DFT results

Task: estimate the r2SCAN+rVV10 result for the lithium magnesium aluminum hydride Li4Mg2Al5H5 in #166.
Answer: degree of current spin polarization (negative when minority-spin dominated) 0.0 %, root-mean-square Fermi speed ⟨v_F²⟩^(1/2) 8.10 10⁵ m/s, smallest principal plasma frequency 0.61 eV, resistivity–mean free path product 18.1 10⁻¹⁶ Ω m², (ρλ)_min (best transport axis) 12.2 10⁻¹⁶ Ω m² and resistivity times electron mean free path along the axis where the product is largest 534.0 10⁻¹⁶ Ω m²

Task: estimate the r2SCAN meta-GGA result for NiPo2Cl in R-3m.
Answer: degree of current spin polarization (negative when minority-spin dominated) 0.0 %

Q: What does GGA-PBE give for the scandium nickel silicide ScNi2Si2 in #139?
A: The degree of current spin polarization (negative when minority-spin dominated) is 0.0 %.

Task: estimate the r2SCAN+rVV10 result for dicalcium nitride in #166.
Answer: degree of current spin polarization (negative when minority-spin dominated) 0.0 %, root-mean-square Fermi speed ⟨v_F²⟩^(1/2) 5.20 10⁵ m/s, smallest principal plasma frequency 0.90 eV, resistivity–mean free path product 32.2 10⁻¹⁶ Ω m², (ρλ)_min (best transport axis) 22.2 10⁻¹⁶ Ω m² and resistivity times electron mean free path along the axis where the product is largest 310.6 10⁻¹⁶ Ω m²

Task: estimate the r2SCAN+rVV10 result for the potassium palladium hydride KPdH4 in #123.
Answer: degree of current spin polarization (negative when minority-spin dominated) 0.0 %, Fermi velocity v_F 13.48 10⁵ m/s, smallest principal plasma frequency 1.27 eV, resistivity–mean free path product 24.3 10⁻¹⁶ Ω m², (ρλ)_min (best transport axis) 16.7 10⁻¹⁶ Ω m² and resistivity times electron mean free path along the axis where the product is largest 241.5 10⁻¹⁶ Ω m²

Task: estimate the r2SCAN+rVV10 result for the strontium niobium oxide Sr3Nb2O7 in #139.
Answer: degree of current spin polarization (negative when minority-spin dominated) 0.0 %, root-mean-square Fermi speed ⟨v_F²⟩^(1/2) 5.62 10⁵ m/s, smallest principal plasma frequency 0.77 eV, resistivity–mean free path product 23.0 10⁻¹⁶ Ω m², (ρλ)_min (best transport axis) 15.6 10⁻¹⁶ Ω m² and resistivity times electron mean free path along the axis where the product is largest 407.2 10⁻¹⁶ Ω m²

Q: What does GGA-PBEsol give for Y7Pt3 intermetallic in #186?
A: The degree of current spin polarization (negative when minority-spin dominated) is 1 %.

Task: estimate the r2SCAN+rVV10 result for Ni2SbTe2 in P-3m1.
Answer: degree of current spin polarization (negative when minority-spin dominated) 0.0 %, root-mean-square Fermi speed ⟨v_F²⟩^(1/2) 5.02 10⁵ m/s, smallest principal plasma frequency 2.26 eV, resistivity–mean free path product 14.1 10⁻¹⁶ Ω m², (ρλ)_min (best transport axis) 10.6 10⁻¹⁶ Ω m² and resistivity times electron mean free path along the axis where the product is largest 42.3 10⁻¹⁶ Ω m²